Simulation summary

Calculations on the reaction [C4H9O3P]H* + HfCp2Me2 → [C4H9O3P]Hf(C5H5)2Me* + CH4 (HfCp2Me2 = bis(cyclopentadienyl)dimethylhafnium) at a full inhibitor layer of butylphosphonic acid (bound by BuPO3H2 + OH* → PC4H10O3* + H2O; 3.4 per nm²), less one molecule per cell, on non-crystalline SiO2 with 4.1 surface OH groups per square nanometer (cell footprint 1.45 nm², gas pressure set to 10 Pa) with transition-state theory on rev-vdW-DF2//r2SCAN+rVV10 (remark: not checked against measurements; one patch of a glass that a learned potential made; the slab has a lower form; with estimated vibrations) yield a base-10 logarithm of the per-site net rate in s⁻¹ at 150 °C, assuming no competing reactions of -2.6, a base-10 logarithm of the per-site net rate in s⁻¹ at 250 °C, assuming no competing reactions of -2.5 and a base-10 logarithm of the per-site net rate in s⁻¹ at 350 °C, assuming no competing reactions of -2.5.
Calculations on the reaction AlMe3 → C3H8Al* + H* (by C-H scission; AlMe3 = trimethylaluminium) at a full inhibitor layer of acetic acid (bound by AcOH → C2H3O2* + ½ H2; 7.4 per nm²), less one molecule per cell, on clean W(110) (cell footprint 1.48 nm², gas pressure set to 10 Pa) with transition-state theory on rev-vdW-DF2//r2SCAN+rVV10 (remark: not checked against measurements; assumes that the H is carried off; the inhibitors move aside, over an unknown barrier; with estimated vibrations) yield a base-10 logarithm of the per-site net rate in s⁻¹ at 150 °C, assuming no competing reactions of -9.6, a base-10 logarithm of the per-site net rate in s⁻¹ at 250 °C, assuming no competing reactions of -8.2 and a base-10 logarithm of the per-site net rate in s⁻¹ at 350 °C, assuming no competing reactions of -7.2.
With transition-state theory on HSE06-D3(BJ)//r2SCAN+rVV10, we obtain for the reaction O-H* + MoO2Br2 → O-MoOBr2(OH)* on amorphous Al2O3 with 7.2 OH per nm² (1.11 nm² cell, gas at 10 Pa) (remark: r2SCAN+rVV10 missed its lab check on sticking probabilities; includes a surface proton's move; one patch of a glass that a learned potential made; the product can fall back, so it assumes a further step that takes 1 s; the slab has a lower form; with estimated vibrations) a base-10 logarithm of the per-site net rate in s⁻¹ at 150 °C, assuming no competing reactions of -8.3, a base-10 logarithm of the per-site net rate in s⁻¹ at 250 °C, assuming no competing reactions of -6.6, a base-10 logarithm of the per-site net rate in s⁻¹ at 350 °C, assuming no competing reactions of -5.7 and a base-10 logarithm of the per-site net rate in s⁻¹ at 450 °C, assuming no competing reactions of -6.5.
Calculations on the reaction [C5H7O2]* + Mo(MeCp)(CO)2(NO) → [C5H7O2]Mo(MeCp)(CO)(NO)* + CO (Mo(MeCp)(CO)2(NO) = dicarbonyl(methylcyclopentadienyl)(nitrosyl)molybdenum) at a full inhibitor layer of acetylacetone (enol) (bound by Hacac + NH2* → C5H7O2* + NH3; 3.4 per nm²), less one molecule per cell, on a-Si3N4 with 4.3 NH2/nm² and 4.3 NH/nm² (cell footprint 1.16 nm², gas pressure set to 10 Pa) with transition-state theory on rev-vdW-DF2//r2SCAN+rVV10 (remark: not checked against measurements; an unconfirmed saddle; its edge-sharing tetrahedra may be unusually reactive; one patch of a glass that a learned potential made; the slab has a lower form; with estimated vibrations) yield a base-10 logarithm of the per-site net rate in s⁻¹ at 150 °C, assuming no competing reactions of -12.8, a base-10 logarithm of the per-site net rate in s⁻¹ at 250 °C, assuming no competing reactions of -10.6 and a base-10 logarithm of the per-site net rate in s⁻¹ at 350 °C, assuming no competing reactions of -9.0.